First-principles data

At the r2SCAN level, Ga5NPAs3 [Cm] (remark: doubtful: the gap is so narrow that the bands may be inverted) shows a hole mass (harmonic mean over directions) of 0.092 m_e.
At the mTASK level, ScInSe$_{2}$O$_{8}$ [P$\bar{3}$m1, no. 164] (remark: doubtful) shows a hole mass (harmonic mean over directions) of 4.643 m_e.
According to r2SCAN+D3(BJ)-ATM, C$_{20}$H$_{14}$N$_{2}$ [P$\bar{1}$, no. 2] (remark: doubtful) has a hole mass (harmonic mean over directions) of 3.149 m_e.
At the rVV10 level, C$_{8}$H$_{12}$O$_{4}$ [P$\bar{1}$, no. 2] (at 8 GPa) shows a hole mass (harmonic mean over directions) of 2.034 m_e.
At the MS2 level, Cs$_{2}$KSnOF$_{5}$ [I4mm, no. 107] (remark: doubtful) shows a hole mass (harmonic mean over directions) of 2.863 m_e.
At the PBEsol level, B8 BaO (at 8 GPa) (remark: doubtful: two programs disagree under PBEsol) shows a hole mass (harmonic mean over directions) of 1.030 m_e.
At the HSE06 level, CuPN2 [I-42d] (+0.8% biaxial strain in the (100) plane) (remark: doubtful) shows a hole mass (harmonic mean over directions) of 1.584 m_e.
At the EV93 level, C$_{6}$H$_{5}$BrN$_{2}$ [P$\bar{1}$, no. 2] (at 4 GPa) (remark: doubtful) shows a hole mass (harmonic mean over directions) of 6.136 m_e.
According to PBEsol, AgAlPbSe4 [I-4] (remark: doubtful: the gap is so narrow that the bands may be inverted) has a hole mass (harmonic mean over directions) of 0.125 m_e.
At the r2SCAN+D3(BJ) level, C$_{2}$H$_{6}$Se$_{6}$ [P2$_{1}$/c, no. 14] (-0.5% strain applied along the [010] axis) shows a hole mass (harmonic mean over directions) of 1.963 m_e, an energy relative to the unstrained cell of -0.005 meV/atom and a uniaxial stress, positive in tension of -0.048 GPa.
At the r2SCAN level, ordered In$_{0.2}$Al$_{0.8}$P$_{0.8}$Sb$_{0.2}$ [Imm2, no. 44] shows a hole mass (harmonic mean over directions) of 0.337 m_e, a shear modulus (Hill average) of 42.30 GPa, a Young's modulus (Hill average) of 107.6 GPa, a Poisson's ratio (Hill average) of 0.271 and a Vickers hardness (empirical estimate) of 6.388 GPa.
According to r2SCAN, AgC$_{2}$N$_{3}$ [Pnma, no. 62] (at 8 GPa) has a hole mass (harmonic mean over directions) of 2.565 m_e.
At the GLLB-SC level, Ba$_{2}$ZnO$_{3}$ [Immm, no. 71] (under uniaxial strain of +2% in the [100] direction, other dimensions fixed) (remark: doubtful) shows a hole mass (harmonic mean over directions) of 1.833 m_e.
According to rev-vdW-DF2, Hf$_{2}$Pt$_{3}$SSe$_{9}$ [Cm, no. 8] (remark: doubtful: the gap is so narrow that the bands may be inverted) has a hole mass (harmonic mean over directions) of 0.677 m_e.
According to MN15-L, Li$_{2}$O [P4$_{2}$/mnm, no. 136] has a hole mass (harmonic mean over directions) of 1.652 m_e.
At the r2SCAN+D3(BJ) level, C8H6Se2 [P21/c] (at 1 GPa) shows a hole mass (harmonic mean over directions) of 1.925 m_e.
At the r2SCAN level, β-Be$_{3}$N$_{2}$ (+3% biaxial strain in (0001), no Poisson relaxation) shows a hole mass (harmonic mean over directions) of 0.769 m_e, an energy relative to the unstrained cell of 21.33 meV/atom and a mean in-plane stress, positive in tension of 15.98 GPa.
At the r2SCAN level, ordered Zn$_{0.5}$Cd$_{0.5}$Te [P$\bar{4}$m2, no. 115] (under uniaxial strain of +3% in the [110] direction, other dimensions fixed) shows a hole mass (harmonic mean over directions) of 0.222 m_e, an energy relative to the unstrained cell of 4.823 meV/atom and a uniaxial stress, positive in tension of 1.742 GPa.
According to r2SCAN, Cd$_{3}$GeS$_{3}$Te [Amm2, no. 38] has a hole mass (harmonic mean over directions) of 0.662 m_e and a median energy of the optical transitions of 4.473 eV.
According to PBEsol, Sr$_{4}$N$_{2}$HBr [R$\bar{3}$m, no. 166] (remark: doubtful) has a hole mass (harmonic mean over directions) of 2.747 m_e.
At the OFR2 level, cadmoselite (CdSe) (under uniaxial strain of +2.4% in the [1$\bar{1}$00] direction, other dimensions fixed) shows a hole mass (harmonic mean over directions) of 0.237 m_e, an energy relative to the unstrained cell of 2.783 meV/atom and a uniaxial stress, positive in tension of 1.713 GPa. In the lab, unstrained CdSe (P63mc) shows a hole mass of 0.6 m_e (density-of-states).
According to rev-vdW-DF2, Ge4SSe3 [Pm] has a hole mass (harmonic mean over directions) of 0.571 m_e.
At the rVV10 level, C$_{7}$H$_{6}$N$_{4}$Se [P$\bar{1}$, no. 2] (remark: doubtful) shows a hole mass (harmonic mean over directions) of 2.232 m_e.
At the r2SCAN level, HgMg4S5 [I-4] (+3% uniaxial strain along [110]) shows a hole mass (harmonic mean over directions) of 0.734 m_e, an energy relative to the unstrained cell of 2.862 meV/atom and a uniaxial stress, positive in tension of 1.370 GPa.
At the PBEsol level, AlSiO3 [P-31m] (+2% uniaxial strain along [1-100]) shows a hole mass (harmonic mean over directions) of 0.813 m_e, an energy relative to the unstrained cell of 3.991 meV/atom and a uniaxial stress, positive in tension of 5.848 GPa.
According to r2SCAN, Ge$_{2}$C$_{3}$ [C2/m, no. 12] (in the unit cell of Si$_{2}$C$_{3}$) has a hole mass (harmonic mean over directions) of 0.284 m_e and a median energy of the optical transitions of 6.354 eV.
At the r2SCAN+D3(BJ) level, N [C2/m, no. 12] (at 1.5 GPa) (remark: doubtful) shows a hole mass (harmonic mean over directions) of 3.660 m_e.
According to HISS, HgCoC4N4Se4 [I-4] has a hole mass (harmonic mean over directions) of 1.734 m_e and a largest spin moment on one atom of 2.534 μB.
According to PBEsol, MgAgInSe$_{2}$S [P1, no. 1] (P1 atomic arrangement with 56% mixed pairs) (remark: doubtful) has a hole mass (harmonic mean over directions) of 0.855 m_e.
According to OFR2, Rb$_{2}$MoOCl$_{5}$ [I4mm, no. 107] has a hole mass (harmonic mean over directions) of 2.398 m_e and a largest spin moment on one atom of 0.832 μB.
According to PBEsol+D3(BJ), Ga2AlP3 [Cm] (-1% biaxial strain in the (010) plane) has a hole mass (harmonic mean over directions) of 0.320 m_e.
According to r2SCAN, Li$_{7}$BiO$_{6}$ [R3, no. 146] (remark: doubtful) has a hole mass (harmonic mean over directions) of 2.921 m_e.